{"formula": "L12 TiIr3", "sg": "Pm-3m", "case": "As substituting for Ir, 1 in 24", "xc": "r²SCAN+SOC", "remark": "doubtful: it includes the strain energy of another functional's geometry", "energy of substitution [eV]": 0.47}
{"formula": "Bi2 Cu2 La1 O4 S2", "sg": "C2/m", "case": "B_S, 1-in-8 replacement", "xc": "rVV10", "remark": "doubtful: it relaxed to a cell whose proportions differ from the given one's by over 8%", "energy of substitution [eV]": 2.38}
{"formula": "Ba3 Fe1 N3", "sg": "P6_3/m", "case": "S_N, 1-in-12 replacement", "xc": "SevenNet-l3i5 (machine-learned potential)", "energy of substitution [eV]": -1.47}
{"formula": "Mo2GaC MAX phase", "sg": "P6_3/mmc", "case": "S_C, 1-in-8 replacement", "xc": "HSE06", "energy of substitution [eV]": 1.26}
{"formula": "Ga1 La3", "sg": "P6_3/mmc", "case": "Si_Ga, 1-in-6 replacement", "xc": "r2SCAN", "energy of substitution [eV]": -0.16}
{"formula": "Al2 C2 Mo3 Nb1", "sg": "P3m1", "case": "Si_Al (next to 6 Al, 3 Mo and 3 Nb), 1-in-8 replacement", "xc": "r²SCAN-L", "remark": "doubtful: it includes the strain energy of another functional's geometry", "energy of substitution [eV]": 0.49}
{"formula": "As1 Hf1 P1 Ti1", "sg": "P-6m2", "case": "Sc_Hf, 1-in-8 replacement", "xc": "SG4", "remark": "doubtful: it includes the strain energy of another functional's geometry", "energy of substitution [eV]": -0.23}
{"formula": "H1 Li3 O4 Te1", "sg": "P2_1/m", "case": "Pb_Li (site 1 of 2), 1-in-12 replacement", "xc": "optB88-vdW", "remark": "doubtful: it includes the strain energy of another functional's geometry", "energy of substitution [eV]": 4.30}